Computed values

At the DFT (PBE) level, YSc4N5 (space group I4/m) (remark: doubtful: it includes the strain energy of another functional's geometry) shows a formation energy of -1.85 eV/atom. At the DFT (PBE) level, hexagonal lithium zinc carbide LiZnC12 (space group P6/mmm) shows a formation energy of -0.05 eV/atom. At the MACE-MPA-0 (machine-learned potential) level, PbZrO3 (space group Amm2) shows a formation energy of -2.59 eV/atom. According to LAK, tetragonal Sr2Ti2P2OF2 (space group I4/mmm) (remark: doubtful: it includes the strain energy of another functional's geometry) has a formation energy of -2.65 eV/atom.